{"formula": "gas-phase dissociative electron attachment e⁻ + i-C3F7I → CF3CICF3⁻ + F", "case": "parent molecule: heptafluoro-2-iodopropane", "xc": "PBE0-D3(BJ)//ωB97X-D3(BJ)", "remark": "not checked against measurements", "thermodynamic threshold energy at 0 K [eV]": 1.57}
{"formula": "rutile-structured TiO2 with 1 aluminum substituted for titanium and 1 interstitially incorporated hydrogen per 8 formula units", "case": "film orientation: (101), in-plane lattice: clamped to IrO2, space group: P1, configuration: lowest in energy found", "xc": "r2SCAN+rVV10", "remark": "not checked against measurements; for one orientation of the dopants", "average distance from Al to its bonded neighbors [Å]": 1.913, "length of the shortest bond to any aluminum atom [Å]": 1.889, "ECN of Al": 6, "largest deviation of Al from its ideal lattice site [Å]": 0.02, "average distance from Ti to its bonded neighbors [Å]": 1.943, "length of the shortest bond to any titanium atom [Å]": 1.832}
{"formula": "Si at the (11-24)[1-100] symmetric tilt grain boundary in hcp Ru", "case": "one solute atom per 0.65 nm²", "xc": "PBEsol", "remark": "the same calculation in r2SCAN missed its lab check", "minimum segregation energy over all sites, relative to a substitutional site in bulk Ru (negative if bound) [eV]": -1.16}
{"formula": "dissociation of gaseous LiI into Li and I atoms", "xc": "CCSD(T)//ωB97X-D3(BJ)", "remark": "not checked against measurements", "BDE at 0 K [eV]": 3.49}
{"formula": "free-standing (110) slab of polar orthorhombic (Pca21) Hf0.5Zr0.5O2 with 8 cation layers", "case": "clean slab, biaxial strain of -3%, polar axis along c, alternating Hf/Zr layers", "xc": "one-shot HSE06 on r2SCAN+rVV10 orbitals and geometries", "remark": "not checked against measurements; it may have no barrier to the lower form; only metastable", "specific surface energy (mean of both faces, relative to the equally strained crystal) [J m⁻²]": 1.75, "energy difference ΔE relative to the undeformed monoclinic (P21/c) bulk crystal [meV per cation]": 629.8}
{"formula": "bare wurtzite ZnO(10-10)", "case": "reaction Zn* + 2 HCl(g) + 2 NH3(g) → Zn vacancy holding 2 H + ZnCl2(NH3)2(g) at a top Zn atom (originally bonded to 3 O), 1.34 nm² cell", "xc": "ωB97M-V//r2SCAN+rVV10", "remark": "not checked against measurements", "energy change of the overall reaction per etched atom [eV]": -2.99}
{"formula": "gas-phase silylation reaction ScBr3 + SiH4 → Sc(SiH3)Br2 + HBr", "xc": "collision-limit rate theory on ωB97M-V//ωB97X-D3(BJ)", "remark": "not checked against measurements; no saddle was found, and the real rate may be far lower", "log10 per-collision reaction probability (upper bound, 100 °C, high-pressure limit)": -29.6, "log10 per-collision reaction probability (upper bound, 200 °C, high-pressure limit)": -23.1, "log10 per-collision reaction probability (upper bound, 300 °C, high-pressure limit)": -18.8, "log10 per-collision reaction probability (upper bound, 400 °C, high-pressure limit)": -15.8}
{"formula": "CaCu2Sn2", "sg": "C2/m, monoclinic", "case": "r2SCAN-relaxed structure, b < c < a", "xc": "r2SCAN + Boltzmann transport with a constant mean free path", "remark": "this method missed its lab check", "Hall carrier density at 295 K from the absolute value of the average Hall coefficient [×10²² cm⁻³]": 2.71, "ratio of Hall mobility to mean free path (in nm) at 295 K [cm²/Vs]": 1.54}
{"formula": "reduced-density amorphous InGaZnO4 (ρ = 5.24 g cm⁻³)", "case": "Zn atom (bonded to 3 O; 2.89 Å from the defect) at interstitial H (charge +1; as a hydroxyl; nearest metals Zn at 2.6 Å, In at 2.6 Å, In at 2.7 Å, Zn at 2.9 Å and Zn at 3.1 Å)", "xc": "LAK on r2SCAN geometries", "remark": "such values missed their lab check; a learned potential made the glass", "C_Q(⁶⁷Zn) [MHz]": 51.2}
{"formula": "layered hexagonal (held flat) Al0.83Sc0.17N with compensating vacancies on 2.08% of the cation sites and compensating vacancies on 2.08% of the N sites", "case": "stress-free, one quasi-random Al39Sc8N47 cell", "xc": "r2SCAN+rVV10", "cell length a [Å]": 3.352, "unit-cell parameter c [Å]": 4.243}
{"formula": "substoichiometric antipolar Pbca Hf0.75Zr0.25O2 missing 1.56% of its oxygen atoms, with the vacancies uncompensated", "case": "zero stress, one Hf24Zr8O63 special quasirandom structure (SQS)", "xc": "PBEsol", "remark": "not checked against measurements", "shortest pseudocubic lattice parameter [Å]": 4.999, "median of the three pseudocubic lattice parameters [Å]": 5.043, "longest pseudocubic lattice constant [Å]": 5.225}
{"formula": "rutile TiO2", "case": "(110) film clamped to the lattice of IrO2, space group Cmm2, the ideal rutile cell's axes a ≤ b, single domain at 0 K and fixed strain", "xc": "LDA", "remark": "the same calculation in r2SCAN+rVV10 missed its lab check; the cell is polar, so this may be a frozen ferroelectric's response; undoped rutile TiO2 comes out much too soft", "average static dielectric constant": 69.4, "static εr perpendicular to the film surface": 85.9, "static k-value in the a direction": 79.9, "static dielectric constant along b": 79.9, "zero-frequency relative permittivity for E ∥ c": 48.5}
{"formula": "In-Zn-O in the amorphous phase (In:Zn at. ratio 2:1)", "case": "O atom (bonded to 3 In; 3.85 Å from the defect) at an O vacancy (charge 0; the missing O was bonded to 3 In; nearest metals In at 1.4 Å, In at 2.1 Å, In at 2.4 Å, In at 3.3 Å and In at 3.3 Å)", "xc": "LAK on r2SCAN geometries", "remark": "such values missed their lab check; a learned potential made the glass", "C_Q(¹⁷O) [MHz]": 4.81}
{"formula": "anatase TiO2:Sc,Cl (1 Sc replacing Ti, 1 Cl replacing O, 8-formula-unit cell)", "case": "most favorable arrangement found, no external stress", "xc": "HSE06 on r2SCAN+rVV10 geometries", "remark": "the same calculation in r2SCAN+rVV10 missed its lab check; these methods wrongly put other TiO2 phases below rutile", "energy relative to rutile [meV per formula unit]": 20.3}
{"formula": "α-cristobalite SiO2(101) surface with a single-silanol density of 4.9 nm⁻²", "case": "reaction O-SiMe3* + SiCl4 → O-SiCl3* + SiMe3Cl (inhibitor's displacement; following O-H* + SiMe3(NMe2) → O-SiMe3* + HNMe2; the grafted Si is bonded to one O of the surface), surface cell area 1.63 nm²", "xc": "transition-state theory on HSE06-D3(BJ)//r2SCAN+rVV10", "remark": "not checked against measurements", "log10 k_ads→TS (k in s⁻¹) at 300 °C": -15.6, "log10 k_ads→TS (k in s⁻¹) at 400 °C": -11.8}
{"formula": "splitting of adsorbed H2 into 2 adsorbed hydrogen atoms on the rhodium (111) surface carrying 3.0 CH2CHCH2 species per square nanometer", "case": "1.01 nm² surface supercell", "xc": "harmonic transition-state theory on r2SCAN+rVV10//rev-vdW-DF2", "remark": "the same calculation in rev-vdW-DF2 missed its lab check on clean surfaces' barriers; the slab's lower magnetic state isn't used", "300 °C reverse rate constant per site at unit coverages, log10(k/s⁻¹)": 7.1, "log₁₀ of the reaction probability per gas-surface collision at 300 °C, without blocking by the layer": 0.0}
{"formula": "proton dissociation step [Ru(NH3)2(H2O)4]^3+ <=> [Ru(NH3)2(OH)(H2O)3]^2+ + H^+ in water", "xc": "PBE0-D3(BJ)/SMD//B3LYP-D4 with 12 explicit outer waters", "remark": "the same calculation in ωB97M-V/SMD missed its lab check; the method's mean absolute error on like measurements is 2.2 log units", "ionisation constant pKa at 25 °C": 1.0}
{"formula": "F⁻ formation from gaseous HfF2 by electron-induced ion-pair dissociation, leaving HfF⁺", "xc": "ωB97M-V//ωB97X-D3(BJ)", "remark": "not checked against measurements; the spin-orbit correction may lower a closed shell slightly too much; spin-contaminated", "thermodynamic threshold energy at 0 K [eV]": 10.52}
{"formula": "clean copper (100) surface", "case": "ordered monolayer of the alkyne C6H10 (R-C≡CH → RCC* + ½ H2, R = butyl), Γ = 5.26 molecules nm⁻², 2/cell", "xc": "r2SCAN+rVV10 on rev-vdW-DF2 geometries", "remark": "not checked against measurements", "reaction energy per molecule relative to the uncoated surface and gas-phase molecules (negative = favorable) [eV]": -1.58, "work function of the bare surface [eV]": 4.66}
{"formula": "reaction NH3* + Cl* → NH2* + HCl* on Mo(110) precovered with 8.9 Cl per nm²", "case": "1.12 nm² surface supercell", "xc": "harmonic transition-state theory on r2SCAN+rVV10//rev-vdW-DF2", "remark": "the same calculation in rev-vdW-DF2 missed its lab check on clean surfaces' barriers; the layer rearranges into a higher form than its reference, and a lower one may exist; the barrier may be too high, as the path starts above the reactants' lowest state", "log10 of the forward rate constant in s⁻¹ at 200 °C, per site at unit coverages": 2.9, "log10 of the forward rate constant in s⁻¹ at 300 °C, per site at unit coverages": 4.7, "log10 of the forward rate constant in s⁻¹ at 400 °C, per site at unit coverages": 6.0}
{"formula": "B2 HfRu", "sg": "Pm-3m", "case": "r2SCAN structure", "xc": "HSE06 + Boltzmann transport with a constant mean free path", "remark": "not checked against measurements", "transverse orbital magnetoresistance Δρ/ρ at Bλ = 100 T nm (averaged over three axes) [%]": 0.98, "transverse orbital magnetoresistance Δρ/ρ at Bλ = 1000 T nm (averaged over three axes) [%]": 50, "ordinary (orbital) longitudinal magnetoresistance averaged over three axes at a field–mean-free-path product of 100 T nm [%]": 0.055, "ordinary (orbital) longitudinal magnetoresistance averaged over three axes at a field–mean-free-path product of 1000 T nm [%]": 0.85}
{"formula": "elementary step SiHCl3* → SiHCl2* + Cl* at the Ni/Si-terminated (111) surface of NiSi", "xc": "r2SCAN+rVV10//rev-vdW-DF2", "remark": "the same calculation in rev-vdW-DF2 missed its lab check; a lower path, on which other bonds change too, may exist", "forward activation barrier from the adsorbed reactant [eV]": 0.71, "apparent activation energy relative to the gas-phase reactant [eV]": 0.28}
{"formula": "In-Ga-O in the amorphous phase (In:Ga at. ratio 3:1)", "case": "O atom (bonded to 2 In and 1 Ga; 2.35 Å from the defect) at an O vacancy holding one H (charge +1; as H on metal; the missing O was bonded to 3 In and 1 Ga; nearest metals Ga at 1.7 Å, In at 2.2 Å, In at 2.5 Å, Ga at 3.3 Å and In at 3.4 Å)", "xc": "LAK on r2SCAN geometries", "remark": "such values missed their lab check; a learned potential made the glass", "C_Q(¹⁷O) [MHz]": 5.32}
{"formula": "clean TiN(100) surface", "case": "reaction [Cl]* + Ru(EtCp)2 → EtCp* + [Cl]Ru(EtCp) (Ru(EtCp)2 = bis(ethylcyclopentadienyl)ruthenium) at a full inhibitor layer of dichlorodimethylsilane (bound by SiMe2Cl2 → SiC2H6Cl* + Cl*; 1.7 per nm²), less one molecule per cell,, 1.78 nm² slab cell, gas phase at 10 Pa", "xc": "transition-state theory on rev-vdW-DF2//r2SCAN+rVV10", "remark": "not checked against measurements; with estimated vibrations", "common logarithm of the net per-site reaction rate in s⁻¹ at 150 °C, competition from other reactions ignored": -28.8, "common logarithm of the net per-site reaction rate in s⁻¹ at 250 °C, competition from other reactions ignored": -22.7, "common logarithm of the net per-site reaction rate in s⁻¹ at 350 °C, competition from other reactions ignored": -18.7}
{"formula": "perovskite SrTiO3", "case": "(001) film at -1% biaxial strain, space group I4cm, pseudocubic axes a ≤ b", "xc": "r2SCAN+rVV10", "remark": "not checked against measurements; functionals disagree on how polar it is; the cell is polar, so this may be a frozen ferroelectric's response; omits the quantum motion that keeps real SrTiO3 non-polar", "ionic contribution to the polarization based on formal charges [μC/cm²]": 10.7}
{"formula": "amorphous In-Ga-Zn oxide (In:Ga:Zn = 3:1:2)", "case": "O atom (bonded to 2 In and 2 Zn; 3.06 Å from the defect) at an O vacancy holding one H (charge +1; as H on metal; the missing O was bonded to 3 In and 1 Ga; nearest metals In at 2.0 Å, In at 2.2 Å, In at 2.3 Å, Ga at 2.8 Å and Zn at 3.2 Å)", "xc": "HSE06 on r2SCAN geometries", "remark": "such values missed their lab check; a learned potential made the glass", "C_Q(¹⁷O) [MHz]": 1.69}
{"formula": "NiCp(NO) adsorbed on Ni-terminated δ-Ni2Si(100) (axes b < a < c)", "xc": "optB88-vdW//rev-vdW-DF2", "remark": "the same calculation in rev-vdW-DF2 missed its lab check on binding energies", "adsorption free energy in the harmonic approximation at 200 °C and 10 Pa [eV]": -1.55, "adsorption free energy in the harmonic approximation at 300 °C and 10 Pa [eV]": -1.27, "adsorption free energy in the harmonic approximation at 400 °C and 10 Pa [eV]": -1.00}
{"formula": "amorphous InGaZnO_x (In/Ga/Zn molar ratio 1/2/1)", "case": "O atom (bonded to 1 In and 2 Ga; 2.85 Å from the defect) at interstitial H (charge -1; as a hydroxyl; nearest metals Ga at 2.3 Å, In at 2.5 Å, Ga at 2.6 Å, In at 2.8 Å and Ga at 2.9 Å)", "xc": "LAK on r2SCAN geometries", "remark": "such values missed their lab check; a learned potential made the glass; it may ionize in a larger cell; metals trap two of the electrons, and in HSE06 such forms are almost never as stable as charge +1; includes a lasting rearrangement of the glass", "C_Q(¹⁷O) [MHz]": 4.98}
{"formula": "dissociative ionization of gaseous SiHBrI into SiBrI + H⁺ + 2 e⁻ by electron impact", "xc": "ωB97M-V//ωB97X-D3(BJ)", "remark": "not checked against measurements", "thermodynamic threshold energy at 0 K [eV]": 15.40}
{"formula": "MoSi2", "sg": "I4/mmm", "case": "free-standing 1.65 nm diameter [110] nanowire, 72 atoms per repeat, as Mo24Si48", "xc": "r²SCAN", "fraction of bulk bonds broken in the ideal cut (bond cutoff 3.13 Å) [%]": 16, "ratio of undercoordinated to total atoms Nuc/N_tot for the ideal bulk truncation [%]": 53}
{"formula": "zinc-blende BP", "sg": "F-43m", "case": "Mo on B's site, charge +1, 2 unpaired electrons, no free-carrier scattering, 1e20 defects/cm³", "xc": "r2SCAN + T-matrix and Boltzmann transport", "remark": "this method missed its lab check on dopants that give free carriers; leaves out scattering by the defect's spin or reorientation", "lattice thermal conductivity at 300 K with defect scattering from the mass difference only [W/m-K]": 149, "lattice thermal conductivity at 300 K with defect scattering from force-constant changes only [W/m-K]": 176}
{"formula": "pristine Co(0001) surface", "case": "reaction MoF6 → MoF5* + F* (dissociative adsorption), surface cell area 0.84 nm²", "xc": "r2SCAN+rVV10", "zero-point correction to E_ads before reaction [eV]": -0.03, "ΔZPE of reaction (separated reactants → product) [eV]": -0.02}